DFT (r2SCAN) run on orthorhombic Pb2HfSnO6 (Pmm2), (010) in-plane biaxial strain of -2% finished: energy relative to the unstrained cell = 10.39 meV/atom, mean in-plane stress, positive in tension = -5.871 GPa